Compound  Space group  Theory  DOS near E<sub>F</sub> (about ±0.4 eV) [states/eV per atom]
Ti<sub>5</sub>TaAl<sub>2</sub>C<sub>4</sub>  P-3m1, #164  HISS  0.252